Crystal	Space group	Method	Result
Br1 Cl3 Ge1 Tl2	No. 107	r²SCAN+rVV10	electron mass (in the ab plane) 0.21 m_e; electron mass (along c) 17 m_e
Li1 N1 Pa1 Se1	No. 166	r²SCAN	electron mass (in the ab plane) 3.3 m_e; electron mass (along c) 12 m_e
O8 Pb2 Sr1 U1	No. 65	r²SCAN	electron mass (along c) 0.45 m_e; electron mass (along b) 0.81 m_e; electron mass (along a) 2.7 m_e
Ag1 Cl6 Co1 Rb1	No. 5	r²SCAN+U+rVV10	electron mass (along a) 11 m_e; electron mass (along b) 14 m_e
Br2 Ge1 Lu2	No. 166	r²SCAN+rVV10	electron mass (in the ab plane) 0.22 m_e
Ag2 As2 O7	No. 12	r²SCAN	electron mass (along b) 0.52 m_e; electron mass (at 3° from the normal to the bc plane) 5.2 m_e; electron mass (at 3° from c) 9.6 m_e
Cd1 F6 Fe2	No. 136	r²SCAN+U	electron mass (in the ab plane) 0.53 m_e; electron mass (along c) 0.50 m_e
Bi1 In1 Mn1 O6	No. 163	r²SCAN+U	electron mass (in the ab plane) 0.35 m_e; electron mass (along c) 0.52 m_e